DFT results

We ran AM05 on Ag in Im-3m (remark: doubtful: it includes the strain energy of another functional's geometry) and found that its energy relative to the fcc structure is 30.23 meV/atom.

When Al in Cmcm is calculated with PBEsol (remark: doubtful: it includes the strain energy of another functional's geometry), the energy relative to the fcc structure is 89.76 meV/atom.